BEEF-vdW run on In4BAs3Sb2 [R3m, no. 160], +0.5% equibiaxial strain in (11-20) finished: strain energy Es = 0.367 meV per atom, average in-plane stress (σxx + σyy)/2 (tensile > 0) = 0.440 GPa
PBEsol run on chalcopyrite CuGaTe2 [I-42d, no. 122], +3% [100] uniaxial strain finished: strain energy Es = 3.537 meV per atom, uniaxial stress (tension positive) = 1.469 GPa
PBEsol run on Cd2Ga2O5 [R3m, no. 160], applied [0001]–[11-20] shear of +3.6% finished: strain energy Es = 1.112 meV per atom, shearing stress (τ) = 0.786 GPa
r2SCAN run on AlTeS [P21/c], +1.5% shear strain between [010] and [001] finished: strain energy Es = 1.289 meV per atom, shearing stress (τ) = 1.285 GPa
PBEsol run on ordered Sn0.75Ge0.25Te [P2/c, no. 13], -1.5% [001] uniaxial strain finished: strain energy Es = 0.954 meV per atom, uniaxial stress (tension positive) = -0.704 GPa
PBEsol run on CdZn4O5 [Immm], +3% uniaxial strain along [010] finished: strain energy Es = 3.497 meV per atom, uniaxial stress (tension positive) = 3.553 GPa
PBEsol run on BaSrPbF6 [Imm2, no. 44], +2% strain along [100], no Poisson relaxation finished: strain energy Es = 1.583 meV per atom, uniaxial stress (tension positive) = 1.969 GPa
PBEsol run on Cd3HgS2Se2 [R3m, no. 160], -0.8% equibiaxial strain in (11-20) finished: strain energy Es = 1.022 meV per atom, average in-plane stress (σxx + σyy)/2 (tensile > 0) = -0.654 GPa
PBEsol run on zinc blende InSb [F-43m, no. 216], (110)-plane biaxial strain: +1.6%, cell clamped out of plane finished: strain energy Es = 4.258 meV per atom, average in-plane stress (σxx + σyy)/2 (tensile > 0) = 1.543 GPa
PET-OMAD-S (machine-learned potential) run on AgBi2S3Cl [P21/m], +1% biaxial strain in the (001) plane finished: strain energy Es = 0.777 meV per atom, average in-plane stress (σxx + σyy)/2 (tensile > 0) = 0.535 GPa
PBEsol run on TaAs2 [C2/m], +1% biaxial strain in the (001) plane finished: strain energy Es = 3.368 meV per atom, average in-plane stress (σxx + σyy)/2 (tensile > 0) = 3.052 GPa
PBEsol run on CaSb [P6_3/mmc, no. 194], +1.5% equibiaxial strain in (0001) (remark: doubtful: the k-mesh, or the interpolation on it, may be too coarse) finished: strain energy Es = 3.914 meV per atom, average in-plane stress (σxx + σyy)/2 (tensile > 0) = 1.342 GPa